HfSi₇C₈ (space group P3m1) by PET-OMat-S (machine-learned potential) (remark: without LO-TO splitting) → highest zone-center phonon 887 cm⁻¹
lanthanum lutetium oxide (LaLuO₃) (space group P3m1), +1% [0001] uniaxial strain by GGA-PBEsol (remark: without LO-TO splitting) → highest zone-center phonon 512 cm⁻¹